First-principles data

| crystal | theory | remark | D_0 [eV] |
|---|---|---|---|
| the gas-phase dissociation GaMe2(NH3) → GaMe2 + NH3 | CCSD(T)//ωB97X-D3(BJ) | not checked against measurements | 0.59 |